Calculated properties

Formula	Symmetry	Case	Functional	Substitution energy [eV]
Ca3Mg7Ag4	C2/m	In substituting for Mg (site 2 of 4), 1 in 21	DFT-PBEsol	-0.4